First-principles data

When an O atom (bonded to 1 In and 3 Zn; 3.67 Å from the defect) at an O vacancy holding one H (charge +1; as H on metal; the missing O was bonded to 2 Ga and 1 Zn; nearest metals Zn at 2.0 Å, Ga at 2.5 Å, Ga at 3.3 Å, In at 3.6 Å and In at 3.7 Å) in amorphous InGaZnO4 of low density (4.75 g/cm³) is calculated with r²SCAN (remark: such values missed their lab check; a learned potential made the glass; includes a lasting rearrangement of the glass), the quadrupole coupling C_Q of ¹⁷O is -3.07 MHz and the field-gradient asymmetry η is 0.78.